| crystal | system | functional | remark | base-10 logarithm of the reaction rate in s⁻¹ per unoccupied site, starting from the gaseous reactant at 1 Torr and 25 °C | base-10 logarithm of the reaction rate in s⁻¹ per unoccupied site, starting from the gaseous reactant at 1 Torr and 250 °C | base-10 logarithm of the reaction rate in s⁻¹ per unoccupied site, starting from the gaseous reactant at 1 Torr and 600 °C |
|---|---|---|---|---|---|---|
| Ge(100)-2×1 with the dangling bond of every dimer atom saturated by one H | etch step (*Ge)2(*GeH)Ge• + CH2F2(g) → (*Ge)2(*GeH)GeF + CH2F(g) (the dangling bond taking F from CH2F2), 1.28 nm² cell | transition-state theory on RPBE//r2SCAN+rVV10 | r2SCAN+rVV10 missed its lab check on barriers; semilocal DFT tends to lower or remove radicals' barriers | -17.3 | -8.5 | -3.6 |